Q: What does r²SCAN+rVV10 give for monoclinic Ti3K2Te4 (space group No. 12)?
A: The ΔHf is -0.79 eV/atom.

Q: What does r²SCAN+rVV10 give for monoclinic Al2In2SbAs3 (space group No. 5)?
A: The ΔHf is -0.40 eV/atom.

Task: estimate the r²SCAN+rVV10 result for Rb4CaCl6 (space group R-3c).
Answer: ΔHf -2.46 eV/atom

Task: estimate the r²SCAN+rVV10 result for tetragonal Li2RbCs2Te2 (space group No. 129).
Answer: ΔHf -1.06 eV/atom

Q: What does r2SCAN give for orthorhombic IrRu7O16 (space group No. 71)?
A: The ΔHf is -1.17 eV/atom.

Task: estimate the r²SCAN+rVV10 result for hexagonal close-packed Mg.
Answer: ΔHf 0.00 eV/atom

Q: What does r2SCAN give for cubic ZnRh2Ge (space group No. 225)?
A: The ΔHf is -0.52 eV/atom.

Q: What does r2SCAN give for Y3Pt (space group Pnma)?
A: The ΔHf is -0.76 eV/atom.

Q: What does r2SCAN give for monoclinic NbTaHf2C4 (space group No. 10)?
A: The ΔHf is -0.91 eV/atom.

Q: What does HSE06+D3 give for triclinic W6CsO16F5 (space group No. 1)?
A: The ΔHf is -2.20 eV/atom.

Q: What does r²SCAN+rVV10 give for triclinic NbGaSi22O48 (space group No. 1)?
A: The ΔHf is -2.99 eV/atom.

Task: estimate the HSE06 result for monoclinic WCoGdNaO6 (space group No. 4).
Answer: ΔHf -2.42 eV/atom

Task: estimate the r²SCANh result for orthorhombic VNb2Li3O6 (space group No. 63).
Answer: ΔHf -2.61 eV/atom

Task: estimate the r²SCAN+rVV10 result for orthorhombic In2TiZrSi3Te (space group No. 63).
Answer: ΔHf -0.54 eV/atom

Task: estimate the r2SCAN result for tetragonal AlSbO4 (space group No. 113).
Answer: ΔHf -2.31 eV/atom

Task: estimate the r2SCAN result for orthorhombic AlGaFe6 (space group No. 65).
Answer: ΔHf -0.15 eV/atom

Q: What does r2SCAN give for tetragonal Mo2Ta3Sb2 (space group No. 139)?
A: The ΔHf is -0.13 eV/atom.

Q: What does r²SCAN+rVV10 give for RbHf2Ta5Bi (space group P4/nmm) (no spin)?
A: The ΔHf is -0.09 eV/atom.

Task: estimate the r2SCAN result for rhombohedral Cu7Mg6 (space group No. 166).
Answer: ΔHf -0.10 eV/atom

Task: estimate the r2SCAN result for Re3Pt4 (space group P63/m).
Answer: ΔHf -0.12 eV/atom

Q: What does HSE06 give for triclinic Pb2Ca11Ge17O48 (space group No. 1)?
A: The ΔHf is -2.11 eV/atom.

Task: estimate the r²SCAN+rVV10 result for tetragonal Ba2Sr2O7 (space group No. 83).
Answer: ΔHf -2.23 eV/atom

Task: estimate the r2SCAN result for trigonal Zr3NaSe6 (space group No. 162).
Answer: ΔHf -1.59 eV/atom

Q: What does r²SCAN+rVV10 give for monoclinic Cs8(SH)3(SeH)3S·H2O (space group No. 6) (NSP calculation)?
A: The ΔHf is -0.99 eV/atom.

Q: What does r2SCAN give for orthorhombic VRb3O4 (space group No. 62)?
A: The ΔHf is -2.35 eV/atom.

Q: What does r²SCAN+rVV10 give for trigonal In4MgTe4 (space group No. 164)?
A: The ΔHf is -0.48 eV/atom.

Q: What does r²SCAN+rVV10 give for orthorhombic PaOI3 (space group No. 63)?
A: The ΔHf is -1.85 eV/atom.

Q: What does r²SCAN+rVV10 give for tetragonal Ga3In2Na5O10 (space group No. 82)?
A: The ΔHf is -1.94 eV/atom.

Task: estimate the r2SCAN result for orthorhombic Be9C3N2 (space group No. 58).
Answer: ΔHf -0.58 eV/atom

Task: estimate the r2SCAN result for cubic Ni3Lu (space group No. 221).
Answer: ΔHf -0.27 eV/atom

Q: What does r2SCAN give for cubic V2Ga3Y3O12 (space group No. 230)?
A: The ΔHf is -2.95 eV/atom.

Q: What does r²SCAN+rVV10 give for cubic Cs9AsTe3 (space group No. 221)?
A: The ΔHf is -1.00 eV/atom.